Simulation summary

r²SCAN+rVV10 gives antipolar orthorhombic (Pbca) HfO2 with La on 18.8% of the cation sites and compensating vacancies on 4.69% of the O sites (stress-free, one quasi-random Hf26La6O61 cell) (remark: the antipolar phase is strongly distorted) a mean Bader charge of La of 2.14 e, a mean Bader charge of Hf of 2.71 e and a mean Bader charge of O of -1.37 e.
r²SCAN+rVV10 gives monoclinic ZrO2, space group P21/c, doped with lanthanum (12.5% of cation sites) and containing 3.12% compensating oxygen vacancies (coherent with the (001) plane of the polar phase at -2% biaxial strain, in its own most stable orientation, one SQS supercell (Zr28La4O62)) a mean Bader charge of La of 2.14 e, a mean Bader charge of Zr of 2.67 e and a mean Bader charge of O of -1.34 e.
r²SCAN+rVV10 gives P42/nmc-phase Hf0.5Zr0.5O2 with 6.25% La and 3.12% Ge cation substitution, compensated by vacancies on 1.56% of the O sites (fully relaxed, single Zr15Hf14La2GeO63 SQS) a mean Bader charge of La of 2.16 e, a mean Bader charge of Hf of 2.73 e, a mean Bader charge of Zr of 2.69 e, a mean Bader charge of Ge of 2.50 e and a mean Bader charge of O of -1.36 e.
r²SCAN+rVV10 gives polar orthorhombic (Pca21) ZrO2 with La on 3.12% of the cation sites, Gd on 3.12% of the cation sites and compensating vacancies on 1.56% of the O sites (stress-free, one quasi-random Zr30LaGdO63 cell) a mean Bader charge of La of 2.12 e, a mean Bader charge of Zr of 2.68 e, a mean Bader charge of Gd of 2.21 e and a mean Bader charge of O of -1.35 e.
r²SCAN+rVV10 gives (La, Sc)-codoped Pbcn HfO2 with 3.12% La and 3.12% Sc on the cation sublattice and 1.56% compensating vacancies on the O sublattice (fully relaxed, single Hf30LaScO63 SQS) a mean Bader charge of La of 2.14 e, a mean Bader charge of Hf of 2.73 e, a mean Bader charge of Sc of 2.15 e and a mean Bader charge of O of -1.37 e.
r²SCAN+rVV10 gives Pbcn-phase Hf0.5Zr0.5O2 with La and Ta substituting 3.12% and 3.12% of the cations, respectively (fully relaxed, single Hf15Zr15LaTaO64 SQS) a mean Bader charge of La of 2.17 e, a mean Bader charge of Hf of 2.73 e, a mean Bader charge of Zr of 2.70 e, a mean Bader charge of Ta of 3.05 e and a mean Bader charge of O of -1.36 e.
r²SCAN+rVV10 gives P42/nmc-phase HfO2 with 12.5% La and 6.25% Ce cation substitution, compensated by vacancies on 3.12% of the O sites (fully relaxed, single Hf26La4Ce2O62 SQS) (remark: the tetragonal cell is distorted, and is tetragonal only on average) a mean Bader charge of La of 2.15 e, a mean Bader charge of Hf of 2.72 e, a mean Bader charge of Ce of 2.41 e and a mean Bader charge of O of -1.36 e.
r²SCAN+rVV10 predicts that the polar Pca2₁ phase of ZrO2 with 6.25 cat.% La and 6.25 cat.% Nb (fully relaxed, single Zr28La2Nb2O64 SQS) has a mean Bader charge of La of 2.15 e, a mean Bader charge of Zr of 2.69 e, a mean Bader charge of Nb of 2.87 e and a mean Bader charge of O of -1.33 e.
r²SCAN+rVV10 predicts that monoclinic (P21/c) Hf0.75Zr0.25O2 with La on 6.25% of the cation sites and compensating vacancies on 1.56% of the O sites (stress-free, one quasi-random Hf23Zr7La2O63 cell) has a mean Bader charge of La of 2.13 e, a mean Bader charge of Hf of 2.72 e, a mean Bader charge of Zr of 2.67 e and a mean Bader charge of O of -1.36 e.
r²SCAN+rVV10 predicts that monoclinic (P21/c) ZrO2 with La on 6.25% of the cation sites and compensating vacancies on 1.56% of the O sites (clamped to the polar phase's (111) plane at -3% biaxial strain, in its own lowest orientation, one quasi-random Zr30La2O63 cell) has a mean Bader charge of La of 2.13 e, a mean Bader charge of Zr of 2.67 e and a mean Bader charge of O of -1.34 e.
r²SCAN+rVV10 predicts that (La, Mo) co-doped monoclinic ZrO2 (P21/c) with 6.25% La and 3.12% Mo on the cation sites (fully relaxed, single Zr29La2MoO64 SQS) has a mean Bader charge of La of 2.14 e, a mean Bader charge of Zr of 2.68 e, a mean Bader charge of Mo of 2.84 e and a mean Bader charge of O of -1.33 e.
r²SCAN+rVV10 gives P42/nmc-phase Hf0.5Zr0.5O2 with 12.5% La and 6.25% Ce cation substitution, compensated by vacancies on 3.12% of the O sites (fully relaxed, single Hf13Zr13La4Ce2O62 SQS) (remark: the tetragonal cell is distorted, and is tetragonal only on average) a mean Bader charge of La of 2.15 e, a mean Bader charge of Hf of 2.72 e, a mean Bader charge of Zr of 2.69 e, a mean Bader charge of Ce of 2.41 e and a mean Bader charge of O of -1.35 e.
r²SCAN+rVV10 predicts that monoclinic (P21/c) Hf0.5Zr0.5O2 with La on 6.25% of the cation sites and compensating vacancies on 1.56% of the O sites (clamped to the polar phase's (001) plane at +3% biaxial strain, in its own lowest orientation, one quasi-random Hf15Zr15La2O63 cell) has a mean Bader charge of La of 2.14 e, a mean Bader charge of Hf of 2.72 e, a mean Bader charge of Zr of 2.68 e and a mean Bader charge of O of -1.35 e.
r²SCAN+rVV10 predicts that La/W co-doped tetragonal HfO2 (P42/nmc) with 12.5% La and 6.25% W on the cation sites (fully relaxed, single Hf26La4W2O64 SQS) (remark: the tetragonal cell is distorted, and is tetragonal only on average) has a mean Bader charge of La of 2.16 e, a mean Bader charge of Hf of 2.73 e, a mean Bader charge of W of 3.13 e and a mean Bader charge of O of -1.34 e.
r²SCAN+rVV10 predicts that polar Pca2₁ HfO2 containing La on 6.25% of cation sites together with compensating O-site vacancies on 1.56% of O sites (film orientation (001), +1% biaxial strain, Hf30La2O63 simulation cell, one quasi-random structure) has a mean Bader charge of La of 2.14 e, a mean Bader charge of Hf of 2.73 e and a mean Bader charge of O of -1.37 e.
r²SCAN+rVV10 gives La-substituted polar orthorhombic ZrO2 with La on 6.25% of cation sites, having compensating vacancies on 1.56% and uncompensated vacancies on 1.56% of its O sites (fully relaxed, single Zr30La2O62 SQS) a mean Bader charge of La of 2.04 e, a mean Bader charge of Zr of 2.65 e and a mean Bader charge of O of -1.35 e.
r²SCAN+rVV10 predicts that the polar Pca2₁ phase of HfO2 with 6.25 cat.% La and 6.25 cat.% Nb (film orientation (001), +2% biaxial strain, Hf28La2Nb2O64 simulation cell, one quasi-random structure) has a mean Bader charge of La of 2.16 e, a mean Bader charge of Hf of 2.73 e, a mean Bader charge of Nb of 2.86 e and a mean Bader charge of O of -1.35 e.
r²SCAN+rVV10 gives (La, Ta) co-doped monoclinic HfO2 (P21/c) with 6.25% La and 6.25% Ta on the cation sites (coherent with the (001) plane of the polar phase at 0% biaxial strain, in its own most stable orientation, one SQS supercell (Hf28La2Ta2O64)) a mean Bader charge of La of 2.14 e, a mean Bader charge of Hf of 2.72 e, a mean Bader charge of Ta of 3.03 e and a mean Bader charge of O of -1.35 e.
r²SCAN+rVV10 gives HfO2 in the monoclinic P21/c phase with cation-site fractions of 3.12% La and 3.12% Gd and a compensating O-site vacancy fraction of 1.56% (fully relaxed, single Hf30LaGdO63 SQS) a mean Bader charge of La of 2.13 e, a mean Bader charge of Hf of 2.72 e, a mean Bader charge of Gd of 2.20 e and a mean Bader charge of O of -1.36 e.
r²SCAN+rVV10 predicts that P21/c Hf0.5Zr0.5O2 co-doped with 12.5% La on the cation sublattice and 6.25% F on the anion sublattice (fully relaxed, single Hf14Zr14La4O60F4 SQS) has a mean Bader charge of La of 2.17 e, a mean Bader charge of Hf of 2.72 e, a mean Bader charge of Zr of 2.68 e, a mean Bader charge of O of -1.35 e and a mean Bader charge of F of -0.81 e.
r²SCAN+rVV10 gives P42/nmc-phase ZrO2 with 12.5% La and 6.25% Ti cation substitution, compensated by vacancies on 3.12% of the O sites (fully relaxed, single Zr26La4Ti2O62 SQS) (remark: the tetragonal cell is distorted, and is tetragonal only on average) a mean Bader charge of La of 2.15 e, a mean Bader charge of Zr of 2.69 e, a mean Bader charge of Ti of 2.31 e and a mean Bader charge of O of -1.34 e.
r²SCAN+rVV10 gives polar orthorhombic (Pca21) Hf0.5Zr0.5O2 with La on 6.25% of the cation sites, Ga on 6.25% of the cation sites and compensating vacancies on 3.12% of the O sites (stress-free, one quasi-random Hf14Zr14La2Ga2O62 cell) a mean Bader charge of La of 2.14 e, a mean Bader charge of Hf of 2.72 e, a mean Bader charge of Zr of 2.68 e, a mean Bader charge of Ga of 2.00 e and a mean Bader charge of O of -1.35 e.
r²SCAN+rVV10 gives antipolar orthorhombic (Pbca) Hf0.5Zr0.5O2 with La on 6.25% of the cation sites and F on 3.12% of the anion sites (stress-free, one quasi-random Hf15Zr15La2O62F2 cell) a mean Bader charge of La of 2.16 e, a mean Bader charge of Hf of 2.73 e, a mean Bader charge of Zr of 2.69 e, a mean Bader charge of O of -1.35 e and a mean Bader charge of F of -0.81 e.
r²SCAN+rVV10 predicts that tetragonal (P42/nmc) ZrO2 with La on 6.25% of the cation sites, Al on 6.25% of the cation sites and compensating vacancies on 3.12% of the O sites (stress-free, one quasi-random Zr28La2Al2O62 cell) (remark: the tetragonal cell is distorted, and is tetragonal only on average) has a mean Bader charge of La of 2.16 e, a mean Bader charge of Zr of 2.69 e, a mean Bader charge of Al of 2.58 e and a mean Bader charge of O of -1.37 e.